Calculated properties

compound, symmetry, case, method, remark, result
gas-phase reaction IrCp(CO)2 → Ir(CO)2 + Cp, -, -, PBE0-D3(BJ), not checked against measurements; spin-orbit coupling is treated only roughly, reaction enthalpy at 298 K 394.8 kJ/mol; reaction entropy at 298 K and 1 bar 187 J/(mol K)
the gas-phase ion-pair formation e⁻ + Ge(dmamp) → Ge⁻ + dmamp⁺ (rearranged) + e⁻, -, dmamp: 1-dimethylamino-2-methyl-2-propoxo, ωB97M-V//ωB97X-D3(BJ), not checked against measurements, thermochemical threshold energy at 0 K 7.72 eV
adsorbed C₂H₄ on Al-terminated Al₃Ti(110), -, -, rev-vdW-DF2, this method missed its lab check on binding energies, harmonic free energy of adsorption at 10 Pa (200 °C) 0.73 eV; harmonic free energy of adsorption at 10 Pa (300 °C) 0.99 eV; harmonic free energy of adsorption at 10 Pa (400 °C) 1.24 eV
amorphous phase of In-Ga-Zn-O with 1:1:4 cation stoichiometry, -, "Zn atom (bonded to 3 O; to 4 O without the defect; 1.82 Å from the defect) at an O vacancy (charge 0; the missing O was bonded to 1 Ga and 2 Zn; nearest metals Zn at 1.5 Å, Ga at 1.6 Å, Zn at 1.8 Å, Zn at 3.4 Å and In at 3.6 Å)", r2SCAN, not checked against measurements; a learned potential made the glass; with the core hole its sign may differ, initial-state Zn 1s binding-energy shift (relative to its element's mean in the defect-free film) 0.43 eV; initial-state Zn 1s binding-energy shift (relative to the same atom without the defect) 0.85 eV
diamond cubic Si, Fd-3m, "interstitial Y, net spin 1 μB at charge +2 and 2 μB at charge +1", HISS, the spin is unsure; such values missed their lab check, vertical emission energy if radiative (electron capture at charge +2) 0.51 eV; vertical photoionization energy (electron release from charge +1) 0.64 eV; vertical emission energy if radiative (hole capture at charge +1) 0.77 eV; vertical photoionization energy (hole release from charge +2) 0.91 eV
Sn-doped monoclinic Hf₀.₅Zr₀.₅O₂ (P21/c) with 6.25% of cation sites substituted, -, "stress-free, one quasi-random Hf15Zr15Sn2O64 cell", r2SCAN+rVV10, -, density 7.948 g/cm³; effective polar phonon frequency 347 cm-1
AlH* → Al* + H* on CoAl(110) (Al/Co termination), -, -, optB88-vdW//rev-vdW-DF2, this method puts whole depositions too far uphill, reaction energy (each species adsorbed separately) -0.16 eV
gaseous ZrFCl, -, name: chlorofluorozirconium, ωB97M-V//ωB97X-D3(BJ), a ground state's spin is unsure, Zr 5s share of the extra electron's orbital in the relaxed anion 70 %; Zr 4d share of the extra electron's orbital in the relaxed anion 26 %; root-mean-square radius of the extra electron's orbital in the relaxed anion 2.3 Å
Ta, "Im3̄m, #229", "isolated [100] nanowire with a diameter of 1.06 nm, made, 16 atoms per repeat", PBEsol on rescaled r2SCAN geometries, "run without spin, though it may be magnetic", density of states at the Fermi level 1.38 states/(eV atom)
C at the Cu(111)/TiN(111) coincidence interface with Ti-terminated TiN, -, "one solute atom per 0.66 nm², matched at 4:3 surface cells, rotated by 30°, TiN strained by -2.4% and -2.4%", PBEsol, "the same calculation in r2SCAN missed its lab check; an idealized interface, with no sites tried inside the TiN; the conductor would break within itself first", Rice-Wang change in the work of separation per solute atom (negative if embrittling) (solute on the Cu fracture surface) 1.92 eV
polar orthorhombic (Pca21) ZrO₂ with Ta on 3.12% of the cation sites and N on 1.56% of the anion sites, -, "stress-free, one quasi-random Zr31TaO63N cell, uniform polarization reversal with oxygen crossing the cation planes, through Pbcm", PBEsol, the same calculation in r2SCAN+rVV10 missed its lab check; real films switch at far lower fields, intrinsic coercive field from the path's steepest slope (forward) 14.7 MV/cm; intrinsic coercive field from the path's steepest slope (backward) 14.6 MV/cm
Au₃Cd, "Pm3̄m, #221", -, HSE06, not checked against measurements, ballistic conductance per area (across the (001) plane) 0.823 ×10¹⁵ S/m²; ballistic conductance per area (across the (110) plane) 0.869 ×10¹⁵ S/m²; ballistic conductance per area (across the (111) plane) 0.840 ×10¹⁵ S/m²; ballistic conductance per area (mean over all planes) 0.844 ×10¹⁵ S/m²